DFT results

## alpha-cristobalite SiO2 (space group P41212), Ga substituting for Si, 1 in 8
GGA-PBEsol results
remark: doubtful: it includes the strain energy of another functional's geometry
ΔE_sub: 5.46 eV

## WSeTe (space group P-3m1), sheet, 1 layer
LDA results
computed minimum direct band gap: 1.280 eV

## rhombohedral Ta₂BP(112̄0) (space group R3̄m), film 10.0 angstroms in thickness
GGA-PBEsol results
⟨d_NN⟩: 2.279 Å
slab thickness between the outermost nuclei: 8.946 Å
minimum interatomic distance: 2.155 Å

## monoclinic Zr₂CN(010) (space group C2/m), film 4.9 angstroms in thickness
GGA-PBE results
electronic density of states near the Fermi level (within about 0.2 eV): 0.417 states/eV per atom